crystal & symmetry & theory & mean interband ε2 from 800 to 2500 nm \\
\hline
zirconium diarsenide & Pnma & r²SCAN & 28 \\
Ca$_{5}$Ag$_{2}$Sn$_{5}$ & C2/m & r²SCAN & 20 \\
RhAuGe$_{2}$ & R$\bar{3}$m & r²SCAN & 24 \\
ZrZnGe & I4/mmm & r²SCAN & 24 \\
Ti$_{2}$PdN & Cmcm & r²SCAN & 37 \\
Sr$_{3}$In$_{4}$Sn$_{2}$ & C2/m & r²SCAN & 17 \\
ScIr$_{2}$Zn & P4/mmm & r²SCAN & 12 \\
Y$_{2}$RuAlC & P4/mmm & r²SCAN & 23 \\
Y3Ni2RhIn3 & P-62m & r²SCAN & 32 \\
Pd$_{8}$Zn$_{2}$S & Immm & r²SCAN & 40 \\
ScNiSi$_{3}$ & Cmmm & r²SCAN & 22 \\
Sr$_{2}$LaAu$_{2}$ & P4/mbm & r²SCAN & 37 \\